HSE06 ΔSCF on r2SCAN geometries predicts that the In<sub>Si</sub>–Au<sub>Si</sub> center in silicon (Si) (charge -2, atom: Au with 3 Si at 2.35 Å and 1 In at 2.71 Å, part of the defect) (remark: such values missed their lab check, which had only other elements; the reference defect: the ground state's spin is unsure; one k-point can split like atoms by about 0.3 eV; the frozen core may make Au's shifts too large) has an Au 4f core-level binding energy shift relative to substitutional Au on the Si site in charge state -1 of -0.72 eV.